Relaxed structures from a DFT study of interstitial Ru in BiSbTe3 (P2/m)

They can include metastable forms and reference structures, such as a clean host or a free molecule. Learned potentials proposed many of the starting structures, and made any amorphous part.

A periodic cell (Bi10RuSb10Te30, charge -1, net moment 1 μB), relaxed in HSE06:
51
Lattice="-7.5259 8.6777 0.0044 5.0161 4.3389 10.3884 2.5098 8.6777 -10.3928" pbc="T T T"
Sb 1.062 11.143 -8.631
Bi -2.573 13.147 -8.31
Ru 2.343 9.051 -8.102
Te 0.035 13.082 -6.658
Te 0.093 8.582 -6.568
Te -3.851 15.355 -6.638
Te 3.806 10.782 -6.535
Te -5.037 13.092 -3.751
Te -1.211 15.187 -3.757
Te -1.213 6.47 -3.741
Te -1.219 10.8 -3.715
Te 2.327 12.932 -3.72
Te 2.426 8.657 -3.643
Sb 1.296 6.501 -2.113
Bi 4.98 12.982 -2.067
Bi -2.491 8.645 -1.973
Sb -6.262 10.82 -2.019
Bi -2.476 13.003 -2.049
Sb 1.214 15.184 -2.007
Bi -2.493 17.317 -1.958
Sb 1.212 10.891 -1.945
Te 0.027 17.315 -0.061
Te 0.002 4.278 0.031
Te -3.747 6.462 -0.003
Te 0.007 8.614 0.029
Te 3.745 10.844 0.015
Te -3.753 10.861 -0.041
Te 0.032 12.974 -0.039
Te -3.76 15.153 0.005
Te 3.679 15.215 -0.036
Bi -4.952 8.791 2.006
Sb -1.154 10.819 2
Sb 6.229 11.026 2.027
Bi 2.478 4.264 2.116
Sb -1.189 6.603 2.064
Bi 2.586 8.631 2.059
Bi 2.538 13.052 2.08
Sb -1.291 15.179 2.071
Te 1.278 10.846 3.734
Te -2.389 12.932 3.678
Te 1.199 15.208 3.747
Te 1.221 6.444 3.766
Te 5.037 8.412 3.783
Te -2.224 8.679 3.767
Te 3.796 6.435 6.654
Te -0.039 8.605 6.691
Te -3.699 10.814 6.707
Te -0.076 12.998 6.745
Bi 2.497 8.651 8.355
Sb -1.25 10.774 8.437
Te -2.468 13.014 10.114

A periodic cell (Bi10RuSb10Te30, charge -2), relaxed in HSE06:
51
Lattice="-7.5259 8.6777 0.0044 5.0161 4.3389 10.3884 2.5098 8.6777 -10.3928" pbc="T T T"
Sb 1.05 11.102 -8.644
Bi -2.549 13.132 -8.276
Ru 2.32 9.074 -8.056
Te 0.077 8.596 -6.571
Te 0.014 13.103 -6.592
Te -3.823 15.349 -6.629
Te 3.799 10.791 -6.523
Te -1.26 15.212 -3.801
Te -1.209 6.469 -3.728
Te 2.426 8.671 -3.654
Te -1.212 10.808 -3.741
Te 2.34 12.944 -3.71
Te -5.066 13.076 -3.737
Bi -2.468 13.013 -2.079
Bi 4.993 12.988 -2.053
Sb 1.271 6.477 -2.044
Bi -2.488 8.647 -1.981
Sb -6.261 10.854 -2.006
Sb 1.24 10.859 -1.972
Sb 1.216 15.163 -1.976
Bi -2.492 17.289 -1.987
Te 0.019 12.984 -0.058
Te 3.611 15.189 -0.09
Te 0.08 4.324 -0.037
Te -3.722 6.46 0.009
Te 0.014 8.611 0.021
Te 3.741 10.849 0.011
Te -3.729 10.871 -0.046
Te -3.745 15.163 -0.003
Te 0.025 17.309 -0.046
Bi -5.01 8.808 2.002
Sb -1.181 10.808 1.985
Sb 6.246 11.031 2.036
Sb -1.281 15.187 2.035
Bi 2.474 4.268 2.102
Sb -1.225 6.556 2.093
Bi 2.576 8.634 2.06
Bi 2.532 13.033 2.066
Te -2.212 8.681 3.745
Te 1.274 10.845 3.732
Te -2.385 12.931 3.654
Te 1.198 15.199 3.747
Te 1.225 6.437 3.77
Te 5.034 8.408 3.776
Te 3.823 6.444 6.665
Te -0.027 8.616 6.708
Te -3.664 10.818 6.712
Te -0.07 12.988 6.752
Bi 2.497 8.657 8.375
Sb -1.236 10.778 8.433
Te -2.474 13.014 10.153

A periodic cell (Bi10RuSb10Te30, charge +4, net moment 2 μB), relaxed in HSE06:
51
Lattice="-7.5259 8.6777 0.0044 5.0161 4.3389 10.3884 2.5098 8.6777 -10.3928" pbc="T T T"
Sb 1.257 10.695 -8.339
Bi -2.419 13.042 -8.304
Te 0.07 8.66 -6.692
Te 0.183 12.897 -6.716
Te 3.838 10.681 -6.592
Te -3.691 15.31 -6.617
Ru -2.49 17.345 -5.192
Te -1.156 6.508 -3.767
Te 2.692 8.686 -3.756
Te -1.315 15.338 -3.797
Te -1.328 19.397 -3.776
Te -1.172 10.897 -3.724
Te -5.16 12.944 -3.714
Te 2.337 13.146 -3.685
Sb -6.309 10.703 -2.152
Sb 1.255 15.34 -2.086
Sb 1.254 6.392 -2
Bi -2.409 8.658 -2.049
Sb 1.195 10.989 -1.999
Bi -2.633 12.954 -2.03
Bi 4.934 13.029 -2.045
Bi -2.484 17.385 -1.842
Te -3.804 6.467 -0.142
Te -3.724 10.903 -0.07
Te 7.449 12.962 -0.079
Te 0.015 4.478 -0.02
Te 0.001 8.675 -0.009
Te -0.002 12.876 -0.008
Te 3.773 15.192 -0.011
Te 3.727 6.443 0.068
Te 3.801 10.878 0.13
Te 0.078 17.403 0.072
Bi -5.028 8.647 1.847
Sb 6.221 10.911 1.914
Bi 2.644 4.399 2.036
Sb -1.199 6.375 1.959
Sb -1.242 10.958 1.955
Bi 2.418 8.689 2.051
Bi 2.445 13.044 2.094
Sb -1.221 15.326 2.131
Te 1.163 6.457 3.707
Te -2.666 8.66 3.736
Te 5.078 8.701 3.697
Te 1.169 10.854 3.748
Te -2.356 13.074 3.702
Te 1.222 15.248 3.791
Te 3.792 6.446 6.596
Te -0.061 8.695 6.664
Te -0.065 12.98 6.675
Bi 2.588 8.665 8.305
Sb -1.217 10.768 8.414

A periodic cell (Bi10RuSb10Te30, net moment 2 μB), relaxed in HSE06:
51
Lattice="-7.5259 8.6777 0.0044 5.0161 4.3389 10.3884 2.5098 8.6777 -10.3928" pbc="T T T"
Sb 1.267 10.838 -8.385
Bi -2.53 13.062 -8.365
Te 0.092 8.673 -6.749
Te 3.73 10.879 -6.664
Te 0.099 13.018 -6.741
Te -3.807 15.181 -6.671
Te -1.209 15.087 -3.756
Te -1.168 6.484 -3.74
Te 2.432 8.7 -3.674
Te -1.211 10.818 -3.714
Te -5.101 12.996 -3.671
Te 2.432 13.015 -3.678
Bi -2.547 8.602 -2.087
Bi -2.528 12.949 -2.055
Bi 5.065 13.079 -2.073
Bi -2.455 17.276 -2.078
Sb 1.244 6.563 -1.966
Sb -6.292 10.896 -1.957
Sb 1.216 15.076 -2.034
Sb 1.25 10.828 -1.944
Te -0.001 4.316 -0.073
Te -0.013 8.654 -0.092
Te 0.014 0.024 0.043
Te -3.765 6.517 0.03
Te 3.792 6.577 -0.006
Te -3.789 10.814 -0.022
Te 3.776 10.84 -0.021
Te 0.023 13.049 -0.035
Te 3.786 15.078 -0.036
Te -0.009 17.336 0.023
Bi 2.45 4.337 1.943
Bi 2.483 8.654 1.941
Sb 6.275 10.872 1.943
Bi -5.029 8.731 2.019
Bi 2.45 13.082 2.008
Sb -1.206 6.589 2.085
Sb -1.255 15.251 2.094
Sb -1.256 10.967 2.244
Te 1.221 6.489 3.708
Te 5.08 8.697 3.65
Te -2.46 13.011 3.789
Te 1.197 15.208 3.761
Te -2.437 8.614 3.864
Te 1.261 10.821 3.854
Ru -1.224 10.769 4.966
Te -3.519 10.796 6.532
Te 3.796 6.569 6.644
Te -0.166 8.868 6.613
Te -0.196 12.858 6.636
Bi 2.493 8.705 8.313
Sb -1.273 10.801 8.518

A periodic cell (Bi10RuSb10Te30, charge +4), relaxed in DD-RSH-CAM:
51
Lattice="-7.5259 8.6777 0.0044 5.0161 4.3389 10.3884 2.5098 8.6777 -10.3928" pbc="T T T"
Te 2.478 8.699 -10.325
Sb 1.232 10.848 -8.355
Bi -2.492 13.088 -8.306
Te 0.059 8.669 -6.706
Te 0.121 13.046 -6.656
Te 3.68 10.827 -6.639
Te -3.821 15.191 -6.63
Te -1.114 6.54 -3.859
Te -1.21 10.809 -3.855
Te -5.148 12.993 -3.757
Te -1.243 15.104 -3.841
Te 2.46 8.694 -3.748
Te 2.41 12.993 -3.742
Bi -2.489 8.605 -2.157
Bi -2.55 12.907 -2.184
Bi 5.014 13.113 -2.127
Bi -2.463 17.254 -2.104
Sb 1.303 6.561 -2.005
Sb 1.291 10.78 -2.016
Sb 1.14 14.99 -2.008
Sb -6.344 10.977 -1.949
Te 0.01 4.331 -0.076
Te 3.779 6.556 -0.052
Te -0.015 8.634 -0.111
Te -3.783 10.82 -0.059
Te 0.023 13.056 -0.122
Te 3.782 15.122 -0.069
Te -3.771 6.515 0.009
Te 3.757 10.836 -0.049
Te -0.023 17.3 0.071
Bi 2.522 8.601 1.946
Bi 2.491 4.222 2.02
Bi -5.098 8.703 1.962
Sb 6.249 10.875 1.998
Bi 2.502 13.113 1.959
Sb -1.119 15.31 2.027
Sb -1.15 6.56 2.14
Sb -1.212 10.889 2.197
Te 5.091 8.648 3.673
Te 1.267 6.448 3.769
Te -2.423 8.685 3.79
Te 1.259 10.835 3.827
Te -2.412 12.973 3.822
Te 1.257 15.204 3.795
Ru -1.189 10.836 5.002
Te -3.514 10.847 6.537
Te 3.762 6.594 6.552
Te -0.2 8.905 6.619
Te -0.229 12.836 6.628
Bi 2.499 8.795 8.16
Sb -1.238 10.855 8.54

A periodic cell (Bi10RuSb10Te30, charge +3, net moment 1 μB), relaxed in DD-RSH-CAM:
51
Lattice="-7.5259 8.6777 0.0044 5.0161 4.3389 10.3884 2.5098 8.6777 -10.3928" pbc="T T T"
Te 2.475 8.691 -10.321
Sb 1.223 10.827 -8.367
Bi -2.493 13.075 -8.315
Te 0.057 8.654 -6.708
Te 0.11 13.027 -6.669
Te 3.674 10.825 -6.637
Te -3.822 15.178 -6.629
Te -1.14 6.513 -3.835
Te -1.227 10.791 -3.822
Te -1.255 15.072 -3.819
Te 2.443 8.678 -3.739
Te -5.155 12.973 -3.741
Te 2.399 12.988 -3.724
Bi -2.496 8.589 -2.131
Bi -2.57 12.89 -2.144
Bi 5.007 13.09 -2.102
Bi -2.479 17.236 -2.095
Sb 1.277 6.546 -1.991
Sb 1.28 10.773 -2.015
Sb -6.358 10.957 -1.952
Sb 1.117 14.977 -1.991
Te 0 4.317 -0.07
Te -0.024 8.625 -0.111
Te 0.013 13.036 -0.102
Te 3.773 15.11 -0.055
Te -3.777 6.505 0.02
Te 3.758 6.54 -0.047
Te -3.789 10.8 -0.043
Te 3.754 10.822 -0.042
Te -0.039 17.274 0.07
Bi 2.487 4.216 2.015
Bi 2.513 8.592 1.957
Bi -5.093 8.693 1.986
Sb 6.242 10.864 1.992
Bi 2.49 13.093 1.966
Sb -1.129 15.3 2.013
Sb -1.163 6.536 2.111
Sb -1.229 10.87 2.203
Te 5.086 8.643 3.668
Te 1.253 6.437 3.758
Te -2.426 8.652 3.797
Te 1.243 10.826 3.834
Te -2.421 12.951 3.81
Te 1.241 15.198 3.782
Ru -1.213 10.817 5.014
Te 3.751 6.577 6.579
Te -0.217 8.891 6.638
Te -3.533 10.819 6.553
Te -0.244 12.813 6.647
Bi 2.475 8.774 8.192
Sb -1.262 10.849 8.554

A periodic cell (Bi10RuSb10Te30, charge +2), relaxed in DD-RSH-CAM:
51
Lattice="-7.5259 8.6777 0.0044 5.0161 4.3389 10.3884 2.5098 8.6777 -10.3928" pbc="T T T"
Te 2.479 8.7 -10.324
Sb 1.228 10.82 -8.389
Bi -2.484 13.077 -8.334
Te 0.064 8.653 -6.721
Te 0.109 13.025 -6.688
Te 3.678 10.836 -6.649
Te -3.813 15.18 -6.641
Te -1.149 6.505 -3.82
Te -1.233 10.787 -3.799
Te -1.258 15.054 -3.805
Te 2.438 8.677 -3.734
Te -5.152 12.973 -3.73
Te 2.397 12.995 -3.717
Bi -2.496 8.589 -2.12
Bi -2.579 12.891 -2.116
Bi 5.01 13.083 -2.096
Bi -2.48 17.232 -2.093
Sb 1.265 6.547 -1.984
Sb 1.279 10.777 -2.012
Sb 1.107 14.976 -1.983
Sb -6.36 10.958 -1.947
Te 0.003 4.318 -0.068
Te -0.022 8.636 -0.116
Te 0.013 13.031 -0.092
Te 3.773 15.115 -0.056
Te -3.773 6.511 0.025
Te 3.753 6.54 -0.049
Te -3.788 10.796 -0.036
Te 3.759 10.823 -0.043
Te -0.041 17.265 0.061
Bi 2.496 4.225 2.005
Bi 2.513 8.599 1.956
Bi -5.076 8.697 1.991
Sb 6.249 10.863 1.98
Bi 2.489 13.089 1.961
Sb -1.127 15.303 1.996
Sb -1.165 6.529 2.091
Sb -1.231 10.864 2.203
Te 1.255 6.443 3.745
Te 5.092 8.652 3.654
Te -2.423 8.636 3.799
Te 1.244 10.837 3.832
Te -2.418 12.947 3.789
Te 1.239 15.207 3.76
Ru -1.219 10.816 5.017
Te 3.751 6.579 6.596
Te -0.221 8.895 6.647
Te -3.535 10.808 6.561
Te -0.247 12.807 6.656
Bi 2.463 8.768 8.213
Sb -1.27 10.856 8.563

A periodic cell (Bi10RuSb10Te30, charge +1, net moment 1 μB), relaxed in DD-RSH-CAM with forces of up to 0.11 eV/Å left:
51
Lattice="-7.5259 8.6777 0.0044 5.0161 4.3389 10.3884 2.5098 8.6777 -10.3928" pbc="T T T"
Te 2.497 8.69 -10.343
Sb 1.249 10.818 -8.388
Bi -2.514 13.058 -8.346
Te 0.072 8.645 -6.744
Te 3.705 10.849 -6.656
Te 0.09 13.016 -6.708
Te -3.806 15.172 -6.655
Te -1.171 6.482 -3.803
Te -1.234 10.79 -3.778
Te -1.243 15.071 -3.803
Te 2.43 8.682 -3.711
Te -5.13 12.977 -3.718
Te 2.41 13.002 -3.709
Bi -2.528 8.585 -2.121
Bi -2.554 12.913 -2.102
Bi 5.034 13.063 -2.096
Bi -2.462 17.257 -2.097
Sb 1.247 6.548 -1.988
Sb 1.26 10.797 -1.99
Sb -6.326 10.918 -1.953
Sb 1.164 15.044 -2.012
Te -0.008 4.308 -0.079
Te -0.026 8.645 -0.107
Te 0.011 13.028 -0.071
Te 3.773 15.1 -0.061
Te -3.777 6.5 0.024
Te 3.763 6.539 -0.034
Te -3.794 10.804 -0.027
Te 3.759 10.82 -0.036
Te -0.026 17.293 0.036
Bi 2.488 8.62 1.948
Bi 2.473 4.282 1.963
Bi -5.057 8.701 2.006
Sb 6.261 10.849 1.961
Bi 2.465 13.071 1.981
Sb -1.191 15.253 2.025
Sb -1.194 6.558 2.091
Sb -1.245 10.913 2.232
Te 1.243 6.46 3.729
Te 5.08 8.658 3.653
Te -2.455 8.607 3.839
Te -2.479 13.015 3.766
Te 1.22 15.197 3.762
Te 1.265 10.83 3.857
Ru -1.221 10.784 4.972
Te -3.546 10.798 6.538
Te 3.767 6.564 6.605
Te -0.211 12.824 6.621
Te -0.158 8.849 6.673
Bi 2.481 8.714 8.265
Sb -1.267 10.83 8.529

A periodic cell (Bi10RuSb10Te30, charge -1, net moment 1 μB), relaxed in DD-RSH-CAM:
51
Lattice="-7.5259 8.6777 0.0044 5.0161 4.3389 10.3884 2.5098 8.6777 -10.3928" pbc="T T T"
Sb 1.046 11.125 -8.61
Bi -2.548 13.121 -8.28
Ru 2.347 9.059 -8.091
Te 0.112 8.594 -6.565
Te 0.048 13.105 -6.589
Te -3.809 15.323 -6.61
Te 3.787 10.762 -6.512
Te -1.214 6.472 -3.76
Te -1.217 10.805 -3.75
Te -1.255 15.179 -3.808
Te 2.426 8.673 -3.668
Te 2.323 12.946 -3.749
Te -5.055 13.078 -3.748
Sb 1.28 6.497 -2.063
Bi -2.47 13.005 -2.061
Bi 4.976 12.99 -2.084
Bi -2.494 8.637 -1.999
Sb -6.269 10.845 -2.024
Sb 1.225 10.853 -1.97
Sb 1.214 15.176 -2.027
Bi -2.491 17.307 -1.976
Te 3.645 15.201 -0.077
Te 0.014 4.306 -0.003
Te -3.738 6.465 0.013
Te 0.016 8.622 0.022
Te 3.76 10.847 0.018
Te -3.754 10.853 -0.03
Te 0.021 12.988 -0.025
Te -3.759 15.149 0.017
Te 0.026 17.326 -0.03
Bi -4.921 8.762 2.041
Sb -1.17 10.839 2.001
Sb -1.27 15.192 2.041
Bi 2.473 4.266 2.118
Sb -1.205 6.57 2.084
Bi 2.569 8.641 2.069
Sb 6.245 10.968 2.052
Bi 2.545 13.049 2.082
Te -2.393 12.95 3.685
Te 1.238 6.457 3.801
Te 5.049 8.452 3.794
Te -2.251 8.68 3.778
Te 1.276 10.85 3.759
Te 1.21 15.198 3.773
Te 3.795 6.471 6.615
Te -0.05 8.61 6.656
Te -3.704 10.806 6.677
Te -0.072 13.005 6.725
Bi 2.491 8.65 8.338
Sb -1.253 10.784 8.416
Te -2.469 13.009 10.139

A periodic cell (Bi10RuSb10Te30, charge -2), relaxed in DD-RSH-CAM:
51
Lattice="-7.5259 8.6777 0.0044 5.0161 4.3389 10.3884 2.5098 8.6777 -10.3928" pbc="T T T"
Sb 1.054 11.098 -8.625
Bi -2.551 13.124 -8.266
Ru 2.325 9.064 -8.038
Te 0.093 8.607 -6.565
Te 0.02 13.085 -6.567
Te -3.805 15.341 -6.608
Te 3.783 10.784 -6.504
Te -1.215 6.467 -3.752
Te -1.221 10.807 -3.769
Te -1.266 15.21 -3.836
Te 2.429 8.679 -3.677
Te 2.346 12.951 -3.727
Te -5.067 13.07 -3.748
Bi -2.465 13.013 -2.092
Bi 4.998 12.991 -2.063
Sb 1.262 6.479 -2.04
Bi -2.489 8.645 -1.996
Sb -6.269 10.853 -2.01
Sb 1.238 10.854 -1.979
Sb 1.211 15.17 -1.992
Bi -2.493 17.292 -1.998
Te 3.619 15.186 -0.087
Te 0.076 4.329 -0.042
Te -3.721 6.458 0.01
Te 0.016 8.614 0.023
Te 3.743 10.848 0.013
Te -3.732 10.87 -0.047
Te 0.018 12.985 -0.049
Te -3.745 15.16 0.003
Te 0.028 17.314 -0.04
Bi -5.001 8.797 2.007
Sb -1.184 10.816 1.985
Sb 6.255 11.005 2.037
Sb -1.268 15.193 2.03
Bi 2.472 4.265 2.119
Sb -1.225 6.546 2.099
Bi 2.567 8.637 2.073
Bi 2.534 13.035 2.08
Te -2.387 12.939 3.665
Te 1.236 6.44 3.804
Te 5.044 8.431 3.792
Te -2.241 8.679 3.757
Te 1.28 10.845 3.756
Te 1.208 15.198 3.776
Te 3.817 6.457 6.629
Te -0.036 8.623 6.683
Te -3.675 10.814 6.684
Te -0.066 12.993 6.737
Bi 2.501 8.651 8.361
Sb -1.246 10.789 8.429
Te -2.48 13.017 10.17

A periodic cell (Bi10RuSb10Te30, charge +4, net moment 2 μB), relaxed in DD-RSH-CAM with forces of up to 0.11 eV/Å left:
51
Lattice="-7.5259 8.6777 0.0044 5.0161 4.3389 10.3884 2.5098 8.6777 -10.3928" pbc="T T T"
Sb 1.256 10.72 -8.343
Bi -2.413 13.033 -8.297
Te 0.083 8.665 -6.666
Te 0.177 12.9 -6.681
Te 3.838 10.687 -6.588
Te -3.701 15.311 -6.602
Ru -2.49 17.342 -5.177
Te -1.155 6.52 -3.803
Te 2.668 8.694 -3.771
Te -1.18 10.896 -3.768
Te -1.299 15.308 -3.806
Te -1.329 19.414 -3.789
Te -5.156 12.947 -3.739
Te 2.341 13.138 -3.722
Bi -2.416 8.664 -2.069
Sb -6.305 10.719 -2.144
Bi 4.925 13.033 -2.052
Sb 1.268 15.316 -2.072
Sb 1.259 6.393 -2.013
Sb 1.207 10.979 -2.014
Bi -2.618 12.957 -2.045
Bi -2.493 17.374 -1.832
Te -3.791 6.477 -0.119
Te -3.731 10.894 -0.067
Te 7.453 12.973 -0.069
Te 0.015 4.467 -0.016
Te 0.002 8.674 -0.01
Te -0.002 12.889 -0.014
Te 3.774 15.192 -0.01
Te 3.734 6.457 0.065
Te 3.791 10.872 0.112
Te 0.068 17.393 0.06
Bi -5.021 8.658 1.828
Sb 6.222 10.91 1.936
Sb -1.213 6.384 1.977
Sb -1.245 10.956 1.965
Bi 2.63 4.391 2.052
Bi 2.427 8.691 2.064
Bi 2.451 13.036 2.106
Sb -1.225 15.311 2.127
Te 1.17 6.462 3.749
Te -2.658 8.664 3.742
Te 5.085 8.697 3.713
Te -2.357 13.071 3.728
Te 1.168 10.843 3.783
Te 1.227 15.237 3.815
Te 3.788 6.45 6.568
Te -0.068 8.694 6.645
Te -0.077 12.983 6.656
Bi 2.585 8.668 8.292
Sb -1.221 10.769 8.397

A periodic cell (Bi10RuSb10Te30), relaxed in DD-RSH-CAM:
51
Lattice="-7.5259 8.6777 0.0044 5.0161 4.3389 10.3884 2.5098 8.6777 -10.3928" pbc="T T T"
Sb 1.27 10.841 -8.378
Bi -2.528 13.054 -8.346
Te 0.091 8.665 -6.738
Te 0.091 13.015 -6.726
Te 3.738 10.872 -6.635
Te -3.795 15.179 -6.645
Te -1.177 6.483 -3.769
Te -1.214 15.089 -3.786
Te 2.431 8.706 -3.693
Te -1.218 10.819 -3.743
Te -5.102 13 -3.694
Te 2.433 13.023 -3.692
Bi -2.549 8.607 -2.096
Bi -2.528 12.95 -2.07
Bi 5.067 13.069 -2.084
Bi -2.452 17.281 -2.092
Sb 1.242 6.557 -1.98
Sb 1.247 10.833 -1.957
Sb -6.289 10.885 -1.974
Sb 1.217 15.093 -2.045
Te -0.01 4.322 -0.072
Te -0.014 8.659 -0.091
Te 0.015 0.027 0.042
Te -3.768 6.512 0.035
Te 3.792 6.565 -0.006
Te -3.788 10.816 -0.017
Te 3.774 10.839 -0.02
Te 0.019 13.045 -0.038
Te 3.786 15.093 -0.036
Te -0.003 17.334 0.03
Bi 2.451 4.335 1.96
Bi -5.028 8.727 2.038
Bi 2.483 8.656 1.956
Sb 6.28 10.866 1.953
Bi 2.45 13.078 2.023
Sb -1.201 6.58 2.078
Sb -1.251 15.238 2.097
Sb -1.254 10.965 2.229
Te 1.236 6.493 3.73
Te 5.08 8.692 3.67
Te -2.461 13.007 3.809
Te 1.203 15.205 3.789
Te -2.438 8.611 3.872
Te 1.265 10.823 3.882
Ru -1.224 10.765 4.968
Te -3.534 10.815 6.52
Te 3.791 6.567 6.618
Te -0.16 8.879 6.615
Te -0.199 12.863 6.617
Bi 2.49 8.704 8.297
Sb -1.281 10.81 8.525

A periodic cell (Bi10RuSb10Te30, net moment 2 μB), relaxed in DD-RSH-CAM with forces of up to 0.11 eV/Å left:
51
Lattice="-7.5259 8.6777 0.0044 5.0161 4.3389 10.3884 2.5098 8.6777 -10.3928" pbc="T T T"
Te 2.489 8.694 -10.361
Sb 1.262 10.846 -8.415
Bi -2.506 13.054 -8.361
Te 0.092 8.683 -6.738
Te 3.693 10.854 -6.653
Te 0.104 13.014 -6.706
Te -3.821 15.19 -6.633
Te -1.139 6.527 -3.762
Te -1.217 10.82 -3.762
Te -1.239 15.112 -3.77
Te 2.423 8.688 -3.697
Te -5.125 12.994 -3.701
Te 2.401 13.015 -3.693
Bi -2.516 8.635 -2.074
Bi -2.555 12.956 -2.066
Bi 5.033 13.041 -2.071
Bi -2.483 17.312 -2.079
Sb 1.244 10.81 -1.98
Sb -6.28 10.895 -1.958
Sb 1.172 15.05 -1.959
Sb 1.246 6.554 -1.945
Te 0.001 4.335 -0.052
Te 0.008 8.662 -0.063
Te 0.018 13.038 -0.064
Te 3.753 15.187 -0.05
Te -3.77 6.519 0.009
Te -3.793 10.827 -0.004
Te 3.764 10.841 -0.024
Te -3.735 15.195 0.001
Te -0.015 17.33 0.031
Bi 2.476 4.323 1.98
Bi -5.052 8.697 2.02
Bi 2.505 8.667 1.969
Sb 6.284 10.872 1.972
Bi 2.498 13.06 1.983
Sb -1.202 15.257 2.015
Sb -1.22 6.546 2.078
Sb -1.236 10.899 2.311
Te 1.208 6.506 3.743
Te 5.111 8.667 3.665
Te -2.504 8.555 3.83
Te -2.481 13.077 3.778
Te 1.227 15.191 3.758
Te 1.396 10.852 3.852
Ru -1.179 10.755 4.909
Te 3.788 6.541 6.62
Te -3.635 10.827 6.575
Te -0.14 8.819 6.67
Te -0.148 12.928 6.664
Bi 2.504 8.702 8.284
Sb -1.251 10.848 8.464

A periodic cell (Bi10RuSb10Te30, atomic moments summing to 1.6 μB), relaxed in r2SCAN+rVV10 with forces of up to 0.10 eV/Å left:
51
Lattice="-7.5259 8.6777 0.0044 5.0161 4.3389 10.3884 2.5098 8.6777 -10.3928" pbc="T T T"
Te 2.487 8.703 -10.356
Sb 1.263 10.84 -8.411
Bi -2.505 13.046 -8.362
Te 0.085 8.679 -6.73
Te 0.101 13.013 -6.706
Te 3.698 10.849 -6.643
Te -3.819 15.184 -6.633
Te -1.132 6.52 -3.753
Te -1.217 10.831 -3.77
Te -1.243 15.115 -3.769
Te 2.431 8.689 -3.701
Te -5.129 12.997 -3.709
Te 2.408 13.018 -3.698
Bi -2.501 8.641 -2.071
Bi -2.559 12.954 -2.068
Bi 5.036 13.033 -2.076
Bi -2.476 17.31 -2.074
Sb 1.249 10.81 -1.984
Sb -6.279 10.891 -1.959
Sb 1.171 15.057 -1.959
Sb 1.248 6.557 -1.941
Te 0.001 8.661 -0.066
Te 0.015 13.048 -0.063
Te 3.757 15.176 -0.05
Te -0.006 4.336 -0.043
Te -3.765 6.523 0.015
Te -3.799 10.826 -0.008
Te 3.763 10.841 -0.025
Te -3.733 15.196 0.006
Te -0.015 17.326 0.027
Bi 2.471 4.319 1.989
Bi -5.055 8.698 2.021
Bi 2.498 8.667 1.974
Sb 6.282 10.873 1.973
Bi 2.491 13.06 1.985
Sb -1.196 15.257 2.011
Sb -1.218 6.546 2.072
Sb -1.241 10.894 2.283
Te 5.101 8.672 3.662
Te 1.203 6.512 3.751
Te -2.481 8.589 3.839
Te -2.461 13.056 3.786
Te 1.226 15.182 3.763
Te 1.379 10.848 3.872
Ru -1.166 10.772 4.905
Te 3.78 6.542 6.622
Te -0.162 8.839 6.631
Te -3.614 10.822 6.553
Te -0.16 12.905 6.655
Bi 2.503 8.705 8.295
Sb -1.253 10.842 8.485
